Within GGA-PBEsol, In3BP4 (space group P-43m) (at 2 GPa) is found to have a lattice constant a of 5.490 Å, a density of 4.807 g/cm³, a mean distance to the nearest neighbour of 2.212 Å, a shortest distance from P to its first shell of neighbours of 2.030 Å, a longest distance from P to its first shell of neighbours of 2.030 Å and a change in volume of -2.285 %. Within PBE+D3(BJ), HfF2I2 (space group Cmmm) (-0.8% uniaxial strain along [100]) is found to have a lattice constant a of 4.109 Å, a lattice constant b of 18.06 Å, a lattice constant c of 4.139 Å, a density of 5.086 g/cm³, a mean distance to the nearest neighbour of 2.328 Å and a shortest distance from F to its first shell of neighbours of 2.054 Å. Within r²SCAN, TiSn3S4Se4 (space group C2/m) (-1.2% uniaxial strain along [001]) is found to have a lattice constant a of 12.60 Å, a lattice constant b of 7.701 Å, a lattice constant c of 7.235 Å, a density of 4.790 g/cm³, a mean distance to the nearest neighbour of 2.559 Å and a shortest distance from S to its first shell of neighbours of 2.459 Å. Within GGA-PBE, Mn2AuZn (space group P4/mmm) (+0.75% uniaxial strain along [110]) (remark: not the ground state) is found to have a lattice constant a of 3.187 Å, a lattice constant c of 6.074 Å, a density of 10.02 g/cm³, a mean distance to the nearest neighbour of 2.692 Å, a shortest distance from Au to its first shell of neighbours of 2.757 Å and a longest distance from Au to its first shell of neighbours of 3.187 Å.